Computed values

Within HSE06, BiPd₄Sn in F4̄3m (with the lattice vectors of Ag₄SnBi) (remark: without LO-TO splitting) is found to have a highest zone-center phonon of 189 cm-1.
Within SevenNet-0 (machine-learned potential), Br₆LuRb₃ in R3̄ (remark: without LO-TO splitting) is found to have a highest zone-center phonon of 158 cm-1.
Within MACE-MPA-0 (machine-learned potential), HfLa₂MgO₆ in R3 (remark: without LO-TO splitting) is found to have a highest zone-center phonon of 679 cm-1.
Within PBEsol, RuRh2Ag in P3m1 (on the lattice of RuCo2Ag) (remark: without LO-TO splitting) is found to have a highest zone-center phonon of 325 cm-1.
GdYIr3Ga in R3m (at 4 GPa) was studied in PBEsol (remark: without LO-TO splitting), where its highest zone-center phonon equals 292 cm-1.
CdF₆InRb in P312 was studied in r²SCAN (remark: without LO-TO splitting), where its highest zone-center phonon equals 473 cm-1.
AuSbSn in P2₁3 was studied in PET-OMat-S (machine-learned potential) (remark: without LO-TO splitting), where its highest zone-center phonon equals 147 cm-1.
CaIr₂Y in P4/mmm was studied in r²SCAN (remark: without LO-TO splitting), where its highest zone-center phonon equals 259 cm-1.
ordered Sn₀.₅Ge₀.₅ in Imm2 was studied in r²SCAN (remark: without LO-TO splitting), where its highest zone-center phonon equals 265 cm-1.
Cd₃SeTe₅Zn₃ in P3m1 (under 0.5 GPa) was studied in Stillinger-Weber (force field) (remark: without LO-TO splitting), where its highest zone-center phonon equals 291 cm-1.
ZnLaPt2Al2 in P-3m1 (on the lattice of MgLaPt2Al2) was studied in SevenNet-l3i5 (machine-learned potential) (remark: without LO-TO splitting), where its highest zone-center phonon equals 252 cm-1.
ReRhZr₂ in P4/mmm (with the lattice vectors of Zr₂FeRh) was studied in PBEsol (remark: without LO-TO splitting), where its highest zone-center phonon equals 287 cm-1.
Within r²SCAN, ordered Zn₀.₆₂₅Hg₀.₃₇₅S in P3m1 (with the lattice vectors of Cd₅Hg₃S₈) (remark: without LO-TO splitting) is found to have a highest zone-center phonon of 288 cm-1.
BiHgP in R3m was studied in r²SCAN (remark: doubtful: it relaxed to a cell whose proportions differ from the given one's by over 8%; without LO-TO splitting), where its highest zone-center phonon equals 297 cm-1.
Within HSE06, Ti3LiAl2 in Cmmm (remark: without LO-TO splitting) is found to have a highest zone-center phonon of 430 cm-1.
Within PET-OMat-S (machine-learned potential), NbPd₂ in Immm (-3% isotropic strain within the (100) plane) (remark: without LO-TO splitting) is found to have a highest zone-center phonon of 213 cm-1.